DFT results

TiTa3V8 (space group P3m1), neutral Ta vacancy (next to 1 Ta, 3 Ti and 12 V), 36-atom cell / PBEsol / electronic density of states near the Fermi level (within about 0.4 eV): 1.218 states/eV per atom
Bi$_{3}$Sr$_{2}$ (space group Pnna, orthorhombic), V$_{Bi}^{0}$ center (10-fold site), 40 atoms/cell / PBEsol / electronic density of states near the Fermi level (within about 0.4 eV): 0.363 states/eV per atom
Ga$_{4}$AuRh$_{3}$La$_{2}$ (space group P$\bar{4}$m2, tetragonal), V$_{Rh}^{0}$ center (4-fold site), 30 atoms/cell / PBEsol / electronic density of states near the Fermi level (within about 0.4 eV): 0.692 states/eV per atom
Fe$_{4}$As$_{4}$Sb$_{3}$P (space group Cm, monoclinic) / r2SCAN / electronic density of states near the Fermi level (within about 0.4 eV): 0.337 states/eV per atom / mixing enthalpy with respect to P2/m FeAsP and P2/m FeAsSb: -2.217 meV atom⁻¹
AlGaTi (space group I4$_{1}$/amd, tetragonal), Ti$_{Ga}^{0}$ center, 24 atoms/cell / PBEsol / electronic density of states near the Fermi level (within about 0.4 eV): 0.537 states/eV per atom
Lu$_{7}$YC$_{3}$N (space group Cm, monoclinic) / PBEsol / electronic density of states near the Fermi level (within about 0.4 eV): 0.663 states/eV per atom / mixing enthalpy with respect to R$\bar{3}$m Y$_{8}$C$_{3}$N and R$\bar{3}$m Lu$_{8}$C$_{3}$N: 2.121 meV atom⁻¹
Ni$_{9}$TiSb$_{2}$ (space group P4/mmm, tetragonal), V$_{Ni}^{0}$ center (site 4 of 4), 48 atoms/cell / r2SCAN / electronic density of states near the Fermi level (within about 0.4 eV): 0.638 states/eV per atom
Sr10Bi4O3 (space group I4/mmm) / PBEsol / electronic density of states near the Fermi level (within about 0.4 eV): 0.468 states/eV per atom
CuRuO$_{4}$ (space group P2$_{1}$/c, monoclinic) / HSE06 / electronic density of states near the Fermi level (within about 0.4 eV): 0.300 states/eV per atom
AgCuPd$_{2}$La$_{2}$Ca$_{2}$ (space group Cm, monoclinic) / r2SCAN+SOC / electronic density of states near the Fermi level (within about 0.4 eV): 0.653 states/eV per atom / mixing enthalpy with respect to Amm2 CaLaPdCu and Amm2 CaLaPdAg: 3.159 meV atom⁻¹
Ca5SbP2 (space group Fmmm), Te substituting for P, 1 in 8 / optB86b-vdW / electronic density of states near the Fermi level (within about 0.4 eV): 0.291 states/eV per atom
AuSb$_{3}$Se$_{3}$ (space group P2$_{1}$/m, monoclinic) / r2SCAN+D4 / electronic density of states near the Fermi level (within about 0.4 eV): 0.324 states/eV per atom